Calculated properties

second transition state in the aqueous cleavage of the In-O bond of In(OH)2(H2O)-OZn(OH)(H2O)2 (a cluster model of an oxide of In, Ga, Zn or Sn, such as IGZO or ITO) by HCl, 3 further explicit waters, etchant at 1 mol/L, its parts already together, a path on which the metal first binds the new group; at this point: In-O breaks by ωB97M-V/SMD//B3LYP-D4 -> In-O Wiberg bond order (bond to the leaving group) 0.09, intrinsic atomic orbital charge on the central In 1.42 e, intrinsic atomic orbital charge on the leaving O -1.05 e